1. YPd3Cu8 [P3m1]: r²SCAN ρλ figure of merit along the worst transport axis 20.8 ×10⁻¹⁶ Ω m²
2. Ni8Pd [I4/mmm]: r²SCAN density of states at the Fermi level 1.18 per eV per atom
3. Ca8La [I4/mmm]: r²SCAN theoretical band gap 0.00 eV
4. LiTl2AsF6 [Fm-3m]: r²SCAN E_form -2.22 eV per atom